Crystal & Space group & Case & Theory & Remark & Result \\
\hline
PtFeMn & Imm2 & fixed MnFeNi cell & optB88-vdW & doubtful: the run may have ended in a false, metastable or unconverged electronic or spin state & D(E) averaged from about 0.2 eV below to about 0.2 eV above E$_F$ 1.268 states/eV per atom; average Fermi velocity 3.173 10⁵ m/s; maximum local spin moment 0.000 μ_B \\
Ge$_2$C & I$\bar{4}$m2 & fixed Si$_2$C cell & WC & - & computed E$_{gap}$ 0.0 eV \\
Zn$_3$Cd$_2$S$_4$Se & I$\bar{4}$m2 & fixed Mg$_2$Zn$_3$S$_4$Se cell & r2SCAN+D4 & - & computed E$_{gap}$ 2.0 eV \\
SiGe$_2$S$_6$ & Fdd2 & - & GGA-PBEsol & - & volume per atom 27 A^3/atom \\
SrZnO2 & R-3m & +2% biaxial strain in the (10-10) plane & SevenNet-0 (machine-learned potential) & - & strain energy 5.427 meV/atom; average in-plane stress (σ$_{xx}$ + σ$_{yy}$)/2 (tensile > 0) 2.182 GPa \\
MgY4Se7 & Cm & - & vdW-DF-cx & - & direction-averaged hole mass m$_h$ (harmonic mean) 0.509 m_0 \\
Ba2ZnO3 & Pnma & - & MACE-MPA-0+D3(BJ) (machine-learned potential) & - & bulk elastic modulus 72 GPa \\
stannite-type CdCu$_2$SiTe$_4$ & - & -1% strain applied along the [100] axis & PET-MAD-S 1.6 (machine-learned potential) & - & strain energy 0.309 meV/atom; stress along the uniaxial loading direction (positive for tension) -0.357 GPa \\